When trigonal In4ScBAs5N (P3m1) is calculated with LDA (remark: doubtful: it includes the strain energy of another functional's geometry), the formation energy is -0.09 eV atom⁻¹. When orthorhombic ZnSnO2 (Pmm2) is calculated with SevenNet-l3i5+D3(BJ) (machine-learned potential), the formation energy is -1.18 eV atom⁻¹.